Computed values

compound  case  method  remark  result
Cu on B's site in free-standing monolayer h-BN  -  r2SCAN+rVV10  the conduction band edge is a weakly bound state; such values missed their lab check  (0/−) acceptor level below the conduction band 2.56 eV
Si dangling bond back-bonded to two N and one O near the Si$_4$O$_5$N$_2$/Si(001) interface  1.9 Å into the amorphous Si4O5N2 from interface 1, total charge +1, reaction: Si-H + H on an anion → bare Si + H2  DFT-HSE06  one path at one site in one model; the bonds that change differ from those named; the reactants have a lower arrangement; not checked against measurements  energy barrier from the initial state to the transition state 1.00 eV; ΔE$_{rxn}$ -0.12 eV
dimerized Si(100)-(2×1) surface saturated with one H atom per dimer atom  reaction pyridine → C5H5N* (in which the surface's Si-Si bond parts), 1.18 nm² cell, gas at 10 Pa  transition-state theory on HSE06-D3(BJ)//r2SCAN+rVV10  r2SCAN+rVV10 missed its lab check on sticking probabilities; the product can fall back, so it assumes a further step that takes 1 s  log10 of net reaction events per site per second at 150 °C, disregarding competing reactions -11.8; log10 of net reaction events per site per second at 250 °C, disregarding competing reactions -12.1; log10 of net reaction events per site per second at 350 °C, disregarding competing reactions -12.3; log10 of net reaction events per site per second at 450 °C, disregarding competing reactions -12.4
antipolar o-ZrO$_2$ (Pbca) with 6.25% Y cation substitution compensated by 1.56% vacancies on the O sublattice  stress-free, one quasi-random Zr30Y2O63 cell  DFT-PBEsol  not checked against measurements  energy relative to the polar orthorhombic Pca2_1 phase -6.5 meV per formula unit